Q: What does r2SCAN+rVV10 give for Sr5SnBr6 (C2/m)?
A: The relative mass loss Δm/m_0 for the first Br removal step is 46.3 %.

Task: estimate the r2SCAN+rVV10 result for Sr4BiBr5 (Immm).
Answer: relative mass loss Δm/m_0 for the first Br removal step 38.9 %

Task: estimate the r2SCAN+rVV10 result for MgSn3Br8 (R-3m).
Answer: relative mass loss Δm/m_0 for the first Br removal step 47.0 %